LAK on r²SCAN geometries predicts that an O atom (bonded to 2 In and 1 Ga; 3.54 Å from the defect) at an O vacancy holding two H (charge +2; as one H on metal and a hydroxyl; the missing O was bonded to 3 In and 1 Ga; nearest metals In at 2.0 Å, In at 2.2 Å, Ga at 2.4 Å, In at 2.8 Å and In at 3.8 Å) in amorphous indium gallium oxide with an atomic In:Ga ratio of 1:1 (remark: such values missed their lab check; a learned potential made the glass; the sign means little, as η is near 1) has a ¹⁷O quadrupolar coupling constant C_Q of -3.82 MHz.
r²SCAN with semicore states gives an O atom (bonded to 2 Ga and 2 Zn at 1.86 to 2.24 Å) in amorphous gallium zinc oxide with an atomic Ga:Zn ratio of 1:2 (quenched, defect-free, sample ID 4) (remark: such values missed their lab check; a learned potential made the glass) a ¹⁷O quadrupolar coupling constant C_Q of -3.60 MHz.
LDA on r²SCAN+rVV10 geometries predicts that a free-standing (111) slab of polar orthorhombic (Pca21) HfO2 with 6 cation layers (polar axis c, with 1 × (OH⁻ added on the positive face and H⁺ added on the negative face), doped with 1 Al for Hf and 1 interstitial H per 45 Å² cell, dopants in the outermost cation layer at the polarization's negative face) (remark: not checked against measurements; includes a lasting rearrangement of the host; sensitive to the arrangement of H) has a vacuum-level offset of the doped film minus that of the undoped film (positively polarized surface relative to negatively polarized surface) of -0.74 eV.
LAK on r²SCAN geometries predicts that an O atom (bonded to 2 In and 1 Ga at 1.87 to 2.10 Å) in amorphous InGaZnO_x (In/Ga/Zn molar ratio 4/1/1) (quenched, defect-free, sample ID 6) (remark: such values missed their lab check; a learned potential made the glass) has a ¹⁷O quadrupolar coupling constant C_Q of 4.23 MHz.
PW6B95-D3(BJ)//ωB97X-D3(BJ) predicts that the reactant complex of the gas-phase protolysis Ti(N(CH3)2)2Cl2 + HCOOH → Ti(N(CH3)2)(HCOO)Cl2 + HN(CH3)2 (singlet) (remark: not checked against measurements) has an enthalpy minus the summed enthalpies of the isolated reactants, all at 298 K of -39.1 kJ mol⁻¹.
r²SCAN on HSE06 geometries predicts that W on In's site next to a vacancy of Ga in InGaZnO4 in P2/m (Ga and Zn ordered in rows, charge -1, spin 1/2, on the In site with 6 O at a mean 2.19 Å, about C1 symmetry, nucleus: O with 1 W at 2.00 Å, 1 Ga at 2.09 Å and 2 In at 2.27 to 2.31 Å, 2.0 Å from the atom with the most spin) (remark: sensitive to the k-mesh; in a test radical the isotropic part was over 25% off the all-electron value) has a ¹⁷O isotropic hyperfine coupling constant of -5.71 MHz and an anisotropic part b of the ¹⁷O hyperfine interaction (A∥ = a_iso + 2b) of -5.26 MHz.
r²SCAN+rVV10 gives the reaction I* + H* → HI(g) (recombinative desorption) at the two atoms of one dimer (Ge-I and Ge-H) on (001)-oriented Si with an otherwise Cl-saturated 2×1 surface reconstruction (simulation cell of area 2.36 nm²) (remark: its k-points omit Γ, so the gap may be too wide) a vacuum-referenced LUMO level of the slab after the step and desorption of any gaseous product of -4.97 eV.
PBEsol on HSE06 geometries gives the boron-vacancy pair (B_C–Va_C) in 3C-SiC in F-43m (3C polytype, charge 0, spin 1/2, about Cs symmetry, nucleus: Si with 3 C at 1.87 to 1.92 Å, with the most spin) (remark: not a gapped ground state in this method; the isotropic part lacks core polarization) a ²⁹Si a_iso of -74.0 MHz and an anisotropic part b of the silicon-29 hyperfine interaction (where A∥ = a + 2b) of -9.26 MHz.
TASK on r²SCAN+rVV10 geometries predicts that a shorted capacitor of polar (Pca21) Hf0.5Zr0.5O2 (001) on Ti-ended TiN(111) and under Pd(111) (8 cation planes thick, ordered alloy, rock-salt TiN and fcc Pd strained to fit the film, abrupt single-domain model, polarization counted from cubic fluorite) (remark: not checked against measurements; the top electrode is strained by up to 5.4%; such voltages were far off in lab checks, mostly with the wrong sign) has a Vbi at D = 0 (top electron barrier minus bottom) of 2.04 V.
RPBE//r²SCAN+rVV10 predicts that the reaction Cl(g) → Cl(surface) on GaAs(110) surface carrying 3.0 adsorbed chlorine atoms per nm², with no adsorbates beforehand (cell area 1.35 nm²) (remark: r2SCAN+rVV10 missed its lab check on metals; a rebuilt layer, which a real surface needn't reach) has a ΔEr averaged over coverage from 0 to this value of -2.86 eV.
r²SCAN+rVV10 gives SF6 on GaN(0001) with 75% of top Ga sites capped by NH2 and 25% by NH3 (molecular adsorption, coverage 0.95 nm⁻²) (remark: not checked against measurements; the slab has an unscreened polarization field) a ΔE_ads (negative means binding) of -0.25 eV.
r2SCAN gives a free-standing 1.95 nm thick (100) film of TiSi in Pnma (24 atomic layers, both faces Ti-terminated and cut 0.86 Å above the next Si layer) (remark: not checked against measurements) an energy per atom relative to the bulk crystal at 0 K of 0.233 eV/atom and an excess energy per unit nominal surface area at 0 K of 2.47 J m-2.
LAK on r²SCAN geometries gives an O atom (bonded to 2 In and 1 Ga at 1.79 to 2.43 Å) in amorphous indium gallium oxide with an atomic In:Ga ratio of 2:1 (quenched, defect-free, sample ID 3) (remark: such values missed their lab check; a learned potential made the glass) a ¹⁷O quadrupolar coupling constant C_Q of 5.19 MHz.
LAK with a full core hole on r²SCAN geometries predicts that an O atom (neighbours Ga at 1.85 Å (which has 4 O), Ga at 1.90 Å (3 O), Ga at 1.93 Å (4 O); 2.2 Å from the defect) at an O vacancy (charge 0; the missing O was bonded to 4 Ga; nearest metals Ga at 1.8 Å, Ga at 2.1 Å, Ga at 2.3 Å, Ga at 2.3 Å and Ga at 3.2 Å) in amorphous indium gallium oxide with an atomic In:Ga ratio of 1:2 (remark: such values missed their lab check; a learned potential made the glass) has a ΔE_onset (O K-edge XAS, relative to the same atom without the defect) of 0.05 eV and an E_centroid(with defect) − E_centroid(without defect) for the same atom's O K-edge absorption of -0.13 eV.
rev-vdW-DF2 gives the reaction Ru(Me-amd)2(CO)2* → Ru(Me-amd)2(CO)* + CO* on Al-terminated RuAl(100) precovered with 22.3 Ru per nm² (1.61 nm² cell, Me-amd: N,N'-dimethylacetamidinate) (remark: this method missed its lab check on clean surfaces' barriers; the program warned about an electronic state; the search may have missed a lower arrangement of the layer) a transition-state level on the energy profile, with the gas-phase reactant as zero of -6.38 eV.
harmonic transition-state theory on r²SCAN+rVV10//rev-vdW-DF2 gives the surface reaction CCCHCHO(ads) + O(ads) → CCCHCO(ads) + OH(ads) on Rh(100) (remark: the same calculation in rev-vdW-DF2 missed its lab check on barriers) a log10(kf/s⁻¹) at 200 °C, per site at unit coverages of -3.2, a log10(kf/s⁻¹) at 300 °C, per site at unit coverages of -0.4, a log10(kf/s⁻¹) at 400 °C, per site at unit coverages of 1.5 and a lg(k_rev/s⁻¹) at 300 °C, site-normalised, unit coverages of -1.1.